Ru(CH3NC(CH3)NCH2)(Me-amd)(CO)2 adsorbed on Al/Ru-terminated RuAl(110) (Me-amd: N,N'-dimethylacetamidinate) was studied in rev-vdW-DF2, where its nearest surface Al distance from adsorbate Ru equals 2.44 Å, its d_min(Ru_ads-Ru_surf) equals 2.75 Å, its nearest surface Ru distance from adsorbate C equals 2.06 Å, its nearest surface Ru distance from adsorbate H equals 1.96 Å, its nearest surface Ru distance from adsorbate N equals 2.02 Å and its nearest surface Al distance from adsorbate C equals 2.17 Å.